DFT results

Within PBEsol, the band of the bend of CH bonded to two C and Ru (the 5th highest in wavenumber of 6 such; 2 modes per cell) at the reacting site after the step O-H* + RuCp2 → O-Ru(C5H5)* + CpH on hydroxylated m-HfO2(-111) with 2.3 terminal and 2.3 bridging OH groups per nm² (computational cell 1.3 nm² in area) (remark: not checked against measurements; the product may have lower forms) is found to have an IR band intensity per simulation cell (electric field along the surface normal) of 2.4 km/mol. The recoil ejection of AlF from the surface of initially clean Al(100) surface with F at a coverage of 3.1 × 10¹⁴ cm⁻² (AlF with its shared ligands kicked outward normal to the surface, its Al bonded to 7 surface Al atoms and its F atoms making 1 bonds to surface Al, Al 3.82 Å under the uppermost atom, 1.27 nm², 0 K, one run at 5.907 eV recoil) was studied in r2SCAN molecular dynamics, where its potential energy gain after 10.33 fs equals 0.61 eV, its potential energy gain after 21.96 fs equals 1.49 eV, its potential energy gain after 37.23 fs equals 2.56 eV, its potential energy gain after 53.97 fs equals 3.08 eV, its potential energy gain after 76.66 fs equals 3.43 eV and its potential energy gain after 115.89 fs equals 3.90 eV. Within r2SCAN, the P-4m2 phase of GaAlAs2 with magnesium substituted for 6.25% of its gallium atoms (6.8×10²⁰ dopants per cm³) (ordered alloy phase, periodic dopants in the neutral charge state, undoped r2SCAN lattice vectors, spin-orbit effects omitted) (remark: the same calculation in HSE06 missed its lab check) is found to have an increase in the optical absorption threshold energy of 0.316 eV, a hole conductivity effective mass of 0.509 m₀ and an unscreened plasma frequency of 1.36 eV. Within harmonic transition-state theory on RPBE//rev-vdW-DF2, AlH(CH3)2I* → Al(CH3)2I* + H* on Al/Cu-terminated θ-CuAl2(101) (remark: an adsorbate has partly split; the barrier may be far too high, as the path may not begin at the reactant's lowest pose; the path may not begin at the reactant's pose; no saddle was found on the path) is found to have a log10 k_b (s⁻¹ per site, unit coverages) at 300 °C of 10.6. An ordered alloy with Cd on 1 of 8 In sites in InP (indium monophosphide) [F-43m, cubic] (cell formula In7CdP8, SG F-43m, charge 0, shear plane (111), shear direction [11-2], other σ_ij = 0) was studied in r2SCAN (remark: on a coarse k-mesh that may miss the band edges), where its energy gap E_g at the strain where the r2SCAN stress is largest (top of the filled states to bottom of the empty states, vanishing if the solute adds free electrons or holes) equals 0.00 eV. One He atom in amorphous hydrogenated silicon-rich nitride (SiN:H) with 13 atomic percent hydrogen (simulation cell Si52N56H16) was studied in rev-vdW-DF2 on r2SCAN+rVV10 geometries (remark: not checked against measurements; the glass is a bond-switching model), where its solution energy at the most stable site (relative to the free gas, negative if bound, median of 5 cells) equals -0.03 eV. Interstitial Ni in galena (PbS) [Fm-3m] (with the pure elements as reservoirs) was studied in HSE06 (remark: a lower state may be missing; a hybrid suits this metal reservoir poorly; not checked against measurements), where its defect formation enthalpy with the Fermi energy at midgap equals 0.75 eV, its thermodynamically stable charge state at E_F = E_VBM + E_g/2 equals 1 e, its formation energy at the VBM for charge state +2 equals 0.30 eV, its formation energy at the VBM for charge state +1 equals 0.35 eV and its formation energy at the VBM for charge state 0 equals 1.06 eV. The band of the bend of NH bonded to two Si (the higher in wavenumber of 2 such; one mode per cell) at the reacting site after the step Ru(chd)(CO)3 → Ru(chd)(CO)2* + CO (chd = 1,3-cyclohexadiene) on β-Si3N4(0001) with NH2 and NH coverages of 6.0 and 6.0 nm⁻² (computational cell 1.5 nm² in area) was studied in PBEsol (remark: such values missed their lab check in r2SCAN+rVV10; the product may have lower forms), where its ω_harm equals 1147 cm-1. Within r2SCAN+rVV10, the etch step *ZnBr + *O + HBr(g) → *ZnBr-Br + *O-H, where Br is shared with Zn (HBr splitting its H-Br bond; once the site has reacted with 1 HBr) on wurtzite-phase ZnO (10-10) surface without adsorbates (simulation box with 1.34 nm² in-plane area) (remark: not checked against measurements) is found to have a product energy relative to the separated reactants of -2.22 eV. Iron at the gallium position adjacent to beryllium at the gallium position in wurtzite gallium mononitride (charge -1, spin 5/2, about C1 symmetry, nucleus: Ga with 4 N at 1.95 Å, 3.17 Å from the atom with the most spin) was studied in r2SCAN on HSE06 geometries (remark: the isotropic part lacks core polarization; in a test radical the isotropic part was over 25% off the all-electron value), where its isotropic hf interaction constant a of ⁶⁹Ga equals 7.60 MHz and its dipolar hyperfine coupling T(⁶⁹Ga) (A∥ = A_iso + 2T) equals 1.00 MHz. H_O-doped Zn2SnO4 (P4122) at 6.25% site fraction, 3.1×10²¹ H/cm³ (periodic neutral doping, mixed 3 Zn / 1 Sn neighbour shell, cell fixed at the r2SCAN lattice of the undoped host, site symmetry 1, no SOC) was studied in HSE06 on r2SCAN geometries (remark: not checked against measurements; its carriers are neither clearly free nor bound), where its theoretical energy gap change due to doping, between the band edges of host character equals 0.316 eV. An aluminum-site vacancy in θ-aluminium oxide [C2/m, monoclinic] (Al sublattice position coordinated by 4 O atoms, mean separation 1.77 Å, total spin magnetization 3 μB (charge state 0), 2 μB (charge state -1)) was studied in HSE06 (remark: the spin is unsure), where its acceptor ionization energy (0/-1) equals 1.18 eV and its transition level ε(0/-1) measured down from the CBM equals 5.40 eV. Within r2SCAN, a Zn atom (bonded to 4 O; 2.91 Å from the defect) at an O vacancy holding one H (charge +1; as H on metal; the missing O was bonded to 1 Ga and 2 Zn; nearest metals Zn at 1.8 Å, Ga at 1.8 Å, Ga at 2.8 Å, Zn at 2.9 Å and Zn at 3.4 Å) in amorphous In-Ga-Zn oxide (In:Ga:Zn = 1:3:6) (remark: not checked against measurements; a learned potential made the glass; without the cell's charged background, about 0.2 eV higher per unit of positive charge; with the core hole its sign may differ) is found to have a Zn 1s binding energy shift without final-state effects, relative to the Zn average in the defect-free film of 0.43 eV and a change in the atom's initial-state Zn 1s binding energy on introducing the defect of 0.49 eV. Within r2SCAN+rVV10, the band of the symmetric C-H stretch of CH3 bonded to Ga (one mode per cell) at the reacting site after the step GaMe3 → GaMe2* + Me* on adsorbate-free Mo(110) (computational cell 1.1 nm² in area) (remark: the product may have lower forms) is found to have a mean length of the bonds involved in the stretch of 1.093 Å and a longitudinal Cartesian force constant between the bonded atoms of 30.5 eV/Å². Within harmonic transition-state theory on RPBE//rev-vdW-DF2, IrO(chd)* → IrO* + chd* on the Ir(111) surface (chd: 1,3-cyclohexadiene) (remark: an adsorbate's ring lies on the surface, and has nearly left its metal) is found to have a log10 k_f(200 °C) in s⁻¹ of -4.6, a log10 k_f(300 °C) in s⁻¹ of -1.7 and a log10 k_f(400 °C) in s⁻¹ of 0.4. A C atom (bonded to H and 2 C; one of 3 alike) of intact adsorbed ZrCp(NMe2)3 on (-111)-oriented monoclinic ZrO2 after surface hydroxylation (4.5 × 10¹⁴ OH/cm² in bridging sites) (adsorbed at an areal density of 0.75/nm²) was studied in r2SCAN ΔSCF on r2SCAN+rVV10 geometries (remark: its lab check passed, but had no case like this; partly dissociated, with a bond stretched by over 18%; a bond of the surface opens), where its E_B(C 1s) (adsorbate-free surface E_vac = 0, calibrated to one experimental line) equals 288.24 eV. Germanium at the silicon position adjacent to gallium at the silicon position in α-quartz silicon(IV) oxide (charge +1, spin 1, about C1 symmetry, nucleus: O with 1 Si at 1.61 Å and 1 Ga at 1.74 Å, 2.82 Å from the atom with the most spin) was studied in DD-PBE0 on HSE06 geometries, where its ¹⁷O isotropic hyperfine coupling constant equals -3.68 MHz, its anisotropic ¹⁷O hyperfine coupling constant b (A∥ = a + 2b) equals 1.95 MHz, its ¹⁷O nuclear quadrupole coupling e²Qq/h equals -5.88 MHz and its net spin within the atom's Voronoi cell equals 0.037 electrons. Indium diffusion by exchange with a vacancy in orthorhombic TiSi (titanium monosilicide) [Pnma, orthorhombic] (replacing silicon, paired with a silicon vacancy, with b < c < a) was studied in optB86b-vdW on r2SCAN geometries (remark: the same calculation in r2SCAN missed its lab check), where its activation energy for diffusion with a frozen-in vacancy concentration equals 2.85 eV. A gold interstitial defect in magnesium aluminium oxide spinel was studied in r2SCAN (remark: the spin is unsure; a lower state may be missing), where its μ_Au in the PAW sphere at defect charge state q = +4 equals 0.39 μB and its μ_Au in the PAW sphere at defect charge state q = +2 equals 0.44 μB. Within r2SCAN on HSE06 geometries, an aluminum-site vacancy adjacent to silicon at the aluminum position in wurtzite aluminium nitride [P63mc, hexagonal] (charge 0, spin 1, about C1 symmetry, nucleus: Al with 4 N at 1.87 to 1.89 Å, 3.79 Å from the atom with the most spin, mean of 2 alike) (remark: the isotropic part lacks core polarization) is found to have an a_iso(²⁷Al) of -13.9 MHz and a b(²⁷Al) = (A_∥ − A_iso)/2 of 0.43 MHz. An O atom (bonded to 3 In and 1 Ga; 2.91 Å from the defect) at an O vacancy (charge 0; the missing O was bonded to 2 In and 1 Ga; nearest metals In at 1.7 Å, In at 1.9 Å, Ga at 2.6 Å, Ga at 3.1 Å and Ga at 3.4 Å) in amorphous phase of In-Ga-Zn-O with 3:2:1 cation stoichiometry was studied in r2SCAN (remark: such values missed their lab check; a learned potential made the glass), where its ¹⁷O NMR quadrupolar coupling parameter C_Q equals -1.21 MHz and its EFG asymmetry parameter η equals 0.23. Within TASK, V_Si near the SiO2/4H-SiC(11-20) interface (0.7 Å into 4H-SiC from interface 1, site bonded to 3 C + 1 O) (remark: one site in one model; shallow levels aren't counted; the defect moves or rebonds away from this site; includes a wider rearrangement of the stack) is found to have a stable charge state in the p-type limit (E_F at the top of the 4H-SiC valence band) of 2 e and a stable charge state at the CBM of 4H-SiC of -3 e. Within HISS + transition-state theory with a kT/h prefactor, oxygen vacancy near the SiO2/Ge(001) interface (0.5 Å into the amorphous SiO2 from interface 1, total charge 0, reaction: Si-Ge + H2O → Si-OH + H-Ge) (remark: one path at one site in one model; may include a change elsewhere in the stack; more than one step, with one saddle converged; not checked against measurements) is found to have a log10 k_f (k_f in s⁻¹, ZPE-corrected) at 125 °C of 1.2, a log10 k_f (k_f in s⁻¹, ZPE-corrected) at 400 °C of 6.2, a log10 of the ZPE-corrected reverse rate constant in s⁻¹ at 125 °C of -7.3 and a log10 of the ZPE-corrected reverse rate constant in s⁻¹ at 400 °C of 1.2. Within r2SCAN+rVV10, the band of the skeletal bend at Si bonded to three C and O (mixed with the motion of the slab's own bonds; one mode per cell) at the reacting site after the step O-H* + SiMe3(NMe2) → O-SiMe3* + HNMe2 on Si0.5Ge0.5(100) with each dimer bearing OH at its Si end and H at its Ge end, on alternating sides from dimer to dimer along the row (computational cell 1.2 nm² in area) (remark: one random arrangement of the alloy; the product may have lower forms) is found to have a fraction of the band's vibrational character from the assigned motion of 55 %. An In atom (bonded to 5 O; 3.64 Å from the defect) at an O vacancy (charge 0; the missing O was bonded to 1 In and 3 Zn; nearest metals Zn at 1.7 Å, Zn at 1.7 Å, Zn at 1.7 Å, In at 2.5 Å and In at 3.4 Å) in amorphous In-Zn-O with In:Zn = 1:5 was studied in HSE06 on r2SCAN geometries (remark: such values missed their lab check, which had only other elements; a learned potential made the glass), where its quadrupole coupling constant C_Q of ¹¹⁵In equals -309 MHz. Within PBE0-D3(BJ)//ωB97X-D3(BJ), the gas-phase ligand-exchange reaction WH3(O)F + AlH3 → WH4(O) + AlH2F (remark: not checked against measurements) is found to have an enthalpy of reaction at 298 K of 12.1 kJ/mol. An oxygen-site vacancy adjacent to nitrogen at the oxygen position in α-tin(II) oxide (charge state +1) was studied in r2SCAN (remark: such values missed their lab check, which had only other elements), where its initial-state Sn 3d core-level binding-energy shift relative to the perfect crystal, averaged over 2 atoms 1.9 Å from the defect center equals 0.09 eV, its initial-state Sn 3d core-level binding-energy shift relative to the perfect crystal, averaged over 2 atoms 3.2 Å from the defect center equals 0.07 eV, its Sn 3d E_B(defective) − E_B(pristine) in the initial-state picture for an atom 3.3 Å from the defect centre equals 0.33 eV, its Sn 3d E_B(defective) − E_B(pristine) in the initial-state picture for an atom 3.4 Å from the defect centre equals 0.31 eV, its Sn 3d E_B(defective) − E_B(pristine) in the initial-state picture for an atom 4.9 Å from the defect centre equals 0.28 eV and its initial-state Sn 3d core-level binding-energy shift relative to the perfect crystal, averaged over 2 atoms 5.6 Å from the defect center equals 0.30 eV. Within rev-vdW-DF2, the reaction SiH3Cl* → SiH3* + Cl* on Si-terminated PtSi(011) (axes b < a < c) precovered with 5.1 F per nm² (slab area 1.58 × 10⁻¹⁴ cm² per cell) (remark: this method missed its lab check on clean surfaces' barriers) is found to have an E_a from the adsorbed reactant of 1.39 eV, a transition-state energy referenced to the vapor-phase reactant of 1.05 eV and a ΔE_TS relative to the clean surface (gas-phase reference for both) of 0.93 eV. Within HSE06 on r2SCAN geometries, an In atom (bonded to 5 O; 3.57 Å from the defect) at an O vacancy (charge +2; the missing O was bonded to 3 In and 1 Ga; nearest metals Ga at 2.3 Å, In at 2.6 Å, In at 2.6 Å, In at 2.6 Å and Zn at 2.7 Å) in amorphous phase of In-Ga-Zn-O with 4:1:1 cation stoichiometry (remark: such values missed their lab check, which had only other elements; a learned potential made the glass) is found to have a quadrupole coupling constant C_Q of ¹¹⁵In of 197 MHz. Within LC-ωPBE-D3(BJ)/SMD//B3LYP-D4, aqueous Si-Ge scission with OH⁻ as the etching species (Si(OH)F2-GeH3 cluster for SiGe) (associative attack at 1 molar etchant, with 3 more water molecules included explicitly) (remark: this method missed its lab check; ωB97M-V's barriers for Ge and SiGe are far above those from measured etch rates) is found to have a ΔG‡(25 °C, largest rise from reactants or any earlier minimum) of 47.7 kJ/mol and a per-bond log10 TST rate (rate in s⁻¹) for 1 M etchant at T = 25 °C of 4.4. The band of the twist of CH2 bonded to three Ru (mixed with the antisymmetric Ru-C stretch of CH2 bonded to three Ru; one mode per cell) at the reacting site after the step Me* → CH2* + H* (earlier: Me is adsorbed alone) on adsorbate-free Ru(0001) (computational cell 1.0 nm² in area) was studied in PBEsol (remark: such values missed their lab check in r2SCAN+rVV10; the product may have lower forms), where its ω_harm equals 428 cm-1. Within HSE06-D3(BJ)//r2SCAN+rVV10, the etch step (*Si)2(*SiBr)SiBr + NH3(g) → (*Si)2(*SiBr)Si(NH2) + HBr(g) (NH3 replacing Br) on dimerized Si(100)-(2×1) with one terminal Si-Br bond per dimer atom (simulation box with 1.18 nm² in-plane area) (remark: its k-points omit Γ, so the gap may be too wide) is found to have a theoretical E_gap (thin slab, incl. surface states, before reaction) of 1.93 eV, a position of the slab's highest filled level prior to reaction, with the vacuum level set to zero of -6.26 eV, a slab conduction band minimum (CBM) including surface states, relative to vacuum, before reaction of -4.33 eV, a theoretical gap between the highest occupied and lowest unoccupied levels of the thin slab, surface states included, after the step and loss of any gaseous product of 1.95 eV, a highest occupied energy level of the slab relative to vacuum after the reaction step and removal of any gaseous product of -6.10 eV and a position of the slab's lowest empty electronic level after the step and loss of any gaseous product (vacuum level set to zero) of -4.15 eV.